breaking of the Si-O bond in a cluster model of SiO₂, Si(OSiH₃)₂(OH)-OSiH₃, on reaction with NH₃ in the aqueous phase, extra explicit waters: 3, etchant: 1 M, mechanism: associative, path: alternative to the lowest found
functional: LC-ωPBE-D3(BJ)/SMD//B3LYP-D4
remark: this method missed its lab check
Δ‡G at 25 °C (greatest increase from the reactants or any preceding local minimum): 121.2 kJ mol⁻¹